Calculations on the vacancy–chlorine complex (V_C–Cl_C) in 4H-silicon carbide (both defect sites at hexagonal (h) C positions, net magnetization 1 μB in charge state 0 and 0 μB in charge state -1) with HSE06 hybrid DFT (remark: such values missed their lab check) yield a FWHM at 0 K of the luminescence from hole capture by a centre of charge -1 of 0.48 eV.
With PBE0-D3(BJ)//ωB97X-D3(BJ), we obtain for the gas-phase ion-pair formation e⁻ + TiCp2Cl → TiCp2⁺ + Cl⁻ + e⁻ (remark: not checked against measurements) a thermochemical threshold Eth(0 K) of 6.51 eV.
With DD-RSH-CAM, we obtain for a substitutional sulfur impurity at the oxygen site (S_O) in cubic scandium(III) oxide (remark: a further charge may be stable) an upper limit of the stable charge-state range of 6 e and a lower end of the stable charge-state range of 0.00 e.
With HSE06+rVV10 on r²SCAN+rVV10 geometries, we obtain for single Mn atom on freestanding pristine monolayer 1T-HfSe2 (remark: not checked against measurements) an out-of-plane migration barrier through the layer from the landing site of 2.31 eV.